First-principles data

- monoclinic calcium lanthanum tin nitride CaLa2SnN (space group P2/m), N-site C (CN), 1/6 substitution: LDA D(E) averaged from about 0.4 eV below to about 0.4 eV above EF 0.455 states/eV per atom
- rhombohedral intermetallic Ag3Cu2 (space group R-3m), neutral vacant Ag site (VAg) (next to 9 Ag and 3 Cu), 35-atom simulation cell: PBEsol D(E) averaged from about 0.4 eV below to about 0.4 eV above EF 0.286 states/eV per atom
- rhombohedral NbZr4C2N3 (space group R3m): r²SCAN D(E) averaged from about 0.4 eV below to about 0.4 eV above EF 0.261 states/eV per atom
- orthorhombic AlInBSb3 (space group Imm2), neutral vacant Al site (VAl), 30-atom simulation cell: HSE06 D(E) averaged from about 0.4 eV below to about 0.4 eV above EF 0.206 states/eV per atom
- hexagonal intermetallic ZrNiCuAl (space group P-6m2): BEEF-vdW D(E) averaged from about 0.4 eV below to about 0.4 eV above EF 0.608 states/eV per atom
- Ti3Pd5 (space group P4/mmm), Ni substituting for Ti (next to 9 Pd and 5 Ti), 1 in 12: r2SCAN+rVV10 D(E) averaged from about 0.4 eV below to about 0.4 eV above EF 0.630 states/eV per atom
- trigonal hafnium carbide Hf6C (space group P-31m), neutral vacant C site (VC), 28-atom simulation cell: r²SCAN (remark: doubtful: the average over energy may be far from the value at the Fermi level itself, and can even change the other way) D(E) averaged from about 0.4 eV below to about 0.4 eV above EF 0.677 states/eV per atom
- monoclinic intermetallic Ca3Pd2Ag7 (space group C2/m), neutral vacant Pd site (VPd), 36-atom simulation cell: HISS D(E) averaged from about 0.4 eV below to about 0.4 eV above EF 0.320 states/eV per atom
- orthorhombic hafnium titanium ruthenium oxide HfTi2RuO8 (space group Pmmm), Ti-site Cr (CrTi) (site 2 of 2), 1/6 substitution: PBEsol (remark: not the ground state; doubtful: the cell isn't fully relaxed) D(E) averaged from about 0.4 eV below to about 0.4 eV above EF 0.380 states/eV per atom, spin polarisation of the electronic states near the Fermi level -8.86 %, total magnetization of the cell 7.368 Bohr magnetons, largest local spin magnetic moment μ_spin 2.151 Bohr magnetons
- monoclinic intermetallic MgY3Rh8 (space group Cm), neutral Rh on the Y site (RhY) (next to 3 Mg, 12 Rh and 1 Y), 36-atom simulation cell: r²SCAN D(E) averaged from about 0.4 eV below to about 0.4 eV above EF 0.830 states/eV per atom
- cubic yttrium copper oxide YCu6O8 (space group Fm-3m), neutral vacant Y site (VY), 60-atom simulation cell: LDA D(E) averaged from about 0.4 eV below to about 0.4 eV above EF 0.509 states/eV per atom
- Fe6GaSi (space group P4/mmm): PBEsol D(E) averaged from about 0.4 eV below to about 0.4 eV above EF 0.957 states/eV per atom, spin polarisation of the electronic states near the Fermi level -3.03 %, modulus of rigidity (Hill average) 93.11 GPa, Young's modulus (Voigt–Reuss–Hill average) 244.0 GPa, single-crystal elastic constant C11 387.7 GPa, single-crystal elastic constant C12 68.49 GPa